Calculated properties

Within r2SCAN meta-GGA, YRu2Si2(001) (space group #139) is found to have a work function of 2.40 eV.
Within r2SCAN meta-GGA, the (105) surface of LaThN2 (space group I41/amd) is found to have a work function of 2.10 eV.
BaPtCd(101) (space group #62) was studied in r2SCAN meta-GGA, where its work function equals 2.21 eV.
Ba2Sb(001) (space group #139) was studied in r2SCAN+rVV10, where its work function equals 1.64 eV.